With r²SCAN, we obtain for monoclinic Pd2GaAl (space group P21) an elastic tensor component C11 of 253 GPa, an elastic tensor component C12 of 112 GPa, an elastic tensor component C13 of 113 GPa, an elastic tensor component C22 of 254 GPa, an elastic tensor component C23 of 114 GPa and an elastic tensor component C33 of 250 GPa.
With r2SCAN+U, we obtain for triclinic Fe7Ti5O18 (space group P1) an elastic tensor component C44 of 73.3 GPa, an elastic tensor component C55 of 59.5 GPa, an elastic tensor component C66 of 80.6 GPa, an elastic tensor component C14 of 5.4 GPa, an elastic tensor component C15 of 5.9 GPa and an elastic tensor component C16 of 11.5 GPa.
With r²SCAN, we obtain for monoclinic Sc3Mg7 (space group C2/m) an elastic tensor component C11 of 70.5 GPa, an elastic tensor component C12 of 37.8 GPa, an elastic tensor component C13 of 31.3 GPa, an elastic tensor component C22 of 97.3 GPa, an elastic tensor component C23 of 4.6 GPa and an elastic tensor component C33 of 103 GPa.
Calculations on tetragonal Sc5CoPd4 (space group P4/mmm) with r²SCAN yield an elastic tensor component C11 of 172 GPa, an elastic tensor component C12 of 81.7 GPa, an elastic tensor component C13 of 92.0 GPa, an elastic tensor component C33 of 174 GPa, an elastic tensor component C44 of 47.2 GPa and an elastic tensor component C66 of 48.5 GPa.
With r²SCAN, we obtain for tetragonal Pd4Pt4Ga (space group I4/mmm) an elastic tensor component C11 of 304 GPa, an elastic tensor component C12 of 152 GPa, an elastic tensor component C13 of 204 GPa, an elastic tensor component C33 of 270 GPa, an elastic tensor component C44 of 84.7 GPa and an elastic tensor component C66 of 37.8 GPa.
With r²SCAN, we obtain for orthorhombic V2PdPt3 (space group Pmm2) an elastic tensor component C11 of 418 GPa, an elastic tensor component C12 of 147 GPa, an elastic tensor component C13 of 90.9 GPa, an elastic tensor component C22 of 327 GPa, an elastic tensor component C23 of 211 GPa and an elastic tensor component C33 of 365 GPa.
With r²SCAN, we obtain for orthorhombic TiTa2C3 (space group Immm) an elastic tensor component C44 of 203 GPa, an elastic tensor component C55 of 270 GPa and an elastic tensor component C66 of 205 GPa.
Calculations on C5H11KO8S (space group P21) with r2SCAN+rVV10 yield an elastic tensor component C11 of 53.8 GPa, an elastic tensor component C12 of 20.2 GPa, an elastic tensor component C13 of 8.8 GPa, an elastic tensor component C22 of 44.1 GPa, an elastic tensor component C23 of 15.4 GPa and an elastic tensor component C33 of 52.9 GPa.
With r²SCAN, we obtain for monoclinic Nb2NiGe (space group P21/m) an elastic tensor component C11 of 348 GPa, an elastic tensor component C12 of 143 GPa, an elastic tensor component C13 of 138 GPa, an elastic tensor component C22 of 291 GPa, an elastic tensor component C23 of 156 GPa and an elastic tensor component C33 of 263 GPa.
Calculations on Ti8C2N (space group C2/m) with r²SCAN yield an elastic tensor component C11 of 310 GPa, an elastic tensor component C12 of 80.9 GPa, an elastic tensor component C13 of 93.8 GPa, an elastic tensor component C22 of 339 GPa, an elastic tensor component C23 of 87.6 GPa and an elastic tensor component C33 of 283 GPa.
Calculations on CaLaCuFeO6 (space group Pc) with r2SCAN+U yield an elastic tensor component C44 of 78.6 GPa, an elastic tensor component C55 of 83.4 GPa, an elastic tensor component C66 of 51.2 GPa, an elastic tensor component C15 of -1.0 GPa, an elastic tensor component C25 of 5.0 GPa and an elastic tensor component C35 of -7.7 GPa.
With r2SCAN+rVV10, we obtain for triclinic C4H9NOS2 (space group P-1) an elastic tensor component C24 of -4.5 GPa, an elastic tensor component C25 of 4.0 GPa, an elastic tensor component C26 of -1.3 GPa, an elastic tensor component C34 of 0.2 GPa, an elastic tensor component C35 of 1.2 GPa and an elastic tensor component C36 of -3.1 GPa.
Calculations on triclinic SrPS4 (space group P-1) with r2SCAN+rVV10 yield an elastic tensor component C44 of 14.8 GPa, an elastic tensor component C55 of 11.1 GPa, an elastic tensor component C66 of 12.1 GPa, an elastic tensor component C14 of -2.9 GPa, an elastic tensor component C15 of -0.3 GPa and an elastic tensor component C16 of 7.6 GPa.
Calculations on tetragonal Hf3NbFe4 (space group P4/mmm) with r²SCAN yield an elastic tensor component C11 of 311 GPa, an elastic tensor component C12 of 87.3 GPa, an elastic tensor component C13 of 93.2 GPa, an elastic tensor component C33 of 295 GPa, an elastic tensor component C44 of 56.7 GPa and an elastic tensor component C66 of 59.9 GPa.
Calculations on triclinic BaV3O8 (space group P-1) with r2SCAN+U yield an elastic tensor component C44 of 37.4 GPa, an elastic tensor component C55 of 41.3 GPa, an elastic tensor component C66 of 51.8 GPa, an elastic tensor component C14 of -24.3 GPa, an elastic tensor component C15 of -6.6 GPa and an elastic tensor component C16 of 0.1 GPa.
With r²SCAN, we obtain for monoclinic WSiO5 (space group C2/c) an elastic tensor component C46 of 6.8 GPa.
Calculations on tetragonal Ti2RhAu (space group P4/mmm) with r²SCAN yield an elastic tensor component C11 of 264 GPa, an elastic tensor component C12 of 96.9 GPa, an elastic tensor component C13 of 148 GPa, an elastic tensor component C33 of 232 GPa, an elastic tensor component C44 of 68.1 GPa and an elastic tensor component C66 of 44.5 GPa.
With r²SCAN, we obtain for Li2ZrF6 (space group C2/c) an elastic tensor component C44 of 55.3 GPa, an elastic tensor component C55 of 49.0 GPa, an elastic tensor component C66 of 40.3 GPa, an elastic tensor component C15 of -19.7 GPa, an elastic tensor component C25 of 2.4 GPa and an elastic tensor component C35 of -21.2 GPa.
Calculations on orthorhombic LaF3 (space group Pmmn) with r²SCAN yield an elastic tensor component C44 of 61.8 GPa, an elastic tensor component C55 of 22.5 GPa and an elastic tensor component C66 of 66.8 GPa.
Calculations on Sc6CSb2 (space group Fm-3m) with r²SCAN yield an elastic tensor component C11 of 116 GPa, an elastic tensor component C12 of 66.0 GPa and an elastic tensor component C44 of 61.8 GPa.
With r²SCAN, we obtain for orthorhombic Y2NiIrGa4 (space group Amm2) an elastic tensor component C44 of 36.6 GPa, an elastic tensor component C55 of 58.4 GPa and an elastic tensor component C66 of 92.3 GPa.
With r2SCAN+rVV10, we obtain for Au2SbS2 (space group C2/m) an elastic tensor component C46 of -4.6 GPa.
With r²SCAN, we obtain for monoclinic Cr2P3 (space group C2/m) an elastic tensor component C44 of 82.5 GPa, an elastic tensor component C55 of 87.6 GPa, an elastic tensor component C66 of 109 GPa, an elastic tensor component C15 of 33.9 GPa, an elastic tensor component C25 of -18.7 GPa and an elastic tensor component C35 of 6.3 GPa.
With r²SCAN, we obtain for orthorhombic NbPdGe (space group Pnma) an elastic tensor component C44 of 77.0 GPa, an elastic tensor component C55 of 70.6 GPa and an elastic tensor component C66 of 105 GPa.
With r²SCAN, we obtain for monoclinic Pd5Pt (space group C2/m) an elastic tensor component C46 of -21.9 GPa.
With r²SCAN, we obtain for monoclinic Sr2CuRuO6 (space group Cm) an elastic tensor component C11 of 246 GPa, an elastic tensor component C12 of 94.3 GPa, an elastic tensor component C13 of 103 GPa, an elastic tensor component C22 of 250 GPa, an elastic tensor component C23 of 88.8 GPa and an elastic tensor component C33 of 254 GPa.
Calculations on PtZn2 (space group Cmcm) with r²SCAN yield an elastic tensor component C44 of 47.2 GPa, an elastic tensor component C55 of 51.0 GPa and an elastic tensor component C66 of 47.3 GPa.
With r2SCAN+rVV10, we obtain for orthorhombic La4SnSbO (space group Cmcm) an elastic tensor component C11 of 113 GPa, an elastic tensor component C12 of 39.6 GPa, an elastic tensor component C13 of 24.5 GPa, an elastic tensor component C22 of 114 GPa, an elastic tensor component C23 of 38.6 GPa and an elastic tensor component C33 of 121 GPa.
With r2SCAN+rVV10, we obtain for BaSrMnS3 (space group Pnma) an elastic tensor component C11 of 55.3 GPa, an elastic tensor component C12 of 39.3 GPa, an elastic tensor component C13 of 33.6 GPa, an elastic tensor component C22 of 94.8 GPa, an elastic tensor component C23 of 33.3 GPa and an elastic tensor component C33 of 84.8 GPa.
Calculations on rhombohedral BiCrTe2 (space group R-3m) with r2SCAN+rVV10 yield an elastic tensor component C11 of 64.2 GPa, an elastic tensor component C12 of 36.2 GPa, an elastic tensor component C13 of 29.8 GPa, an elastic tensor component C33 of 162 GPa, an elastic tensor component C44 of 4.0 GPa and an elastic tensor component C14 of 1.3 GPa.
Calculations on orthorhombic CsNdCdTe3 (space group Cmcm) with r2SCAN+rVV10 yield an elastic tensor component C44 of 6.3 GPa, an elastic tensor component C55 of 17.1 GPa and an elastic tensor component C66 of 15.0 GPa.
With r²SCAN, we obtain for orthorhombic InGaRhS4 (space group Imma) an elastic tensor component C11 of 139 GPa, an elastic tensor component C12 of 47.8 GPa, an elastic tensor component C13 of 62.6 GPa, an elastic tensor component C22 of 122 GPa, an elastic tensor component C23 of 59.8 GPa and an elastic tensor component C33 of 110 GPa.